We ran HSE on a pair made of the N vacancy and Al-site Sc in wurtzite AlN (space group P6₃mc) (charge +2, spin 1/2, about Cs symmetry, nucleus: Al with 3 N at 1.82 to 1.84 Å, 3.25 Å from the atom with the most spin, mean of 2 alike) (remark: the isotropic part lacks core polarization) and found that its isotropic hyperfine parameter a for ²⁷Al is 44.7 MHz and its b(²⁷Al) = (A_∥ − A_iso)/2 is 12.7 MHz.